First-principles data

We ran r2SCAN meta-GGA on Mg₂TiCu (I4/mmm) (constrained to the Mg₂ZrCu lattice) and found that its mean distance to the closest neighbouring atom is 2.803 Å and its Ti-site bond length averaged over the 4 nearest neighbours is 2.659 Å.

We ran DFT (PBEsol) on HfPdAgAl (F4̄3m) and found that its volume is 17 Å3/atom.